Calculated properties

Compound & Symmetry & System & Theory & Remark & Surface energy [J/m2] \\
\hline
(001)-oriented Cu3 Ga1 Te4 surface & I$\bar{4}$2m, No. 121 & - & r2SCAN+rVV10 & - & 0.51 \\
Au3Ga5Al & P3m1 & (0001) surface & r²SCAN & - & 0.78 \\
Al2W3N6 & P63/mcm & (11-20) surface & r²SCAN & - & 2.88 \\
(112)-oriented Al8 W3 surface & C2/m, No. 12 & - & r²SCAN & - & 1.88 \\
Ba4Mn2TaSbO11F & Cmc21 & (011) surface & r²SCAN & may be polar & 1.03 \\
Mg4Si2O7(NH2)(OH) & Cm & (010) surface & r2SCAN+rVV10 & - & 1.16 \\
sodium hexafluoroniobate (NaNbF$_{6}$) & Fm$\bar{3}$m, No. 225 & (210)-oriented surface & r²SCAN & - & 0.18 \\
(110)-oriented Be1 Hg7 Se8 surface & F$\bar{4}$3m, No. 216 & - & r2SCAN+rVV10 & - & 0.29 \\